Computed values

| compound | symmetry | theory | theoretical E_g^dir [eV] |
|---|---|---|---|
| Cs2MnBr6 | Fm-3m, cubic | r2SCAN+U+rVV10 | 0.55 |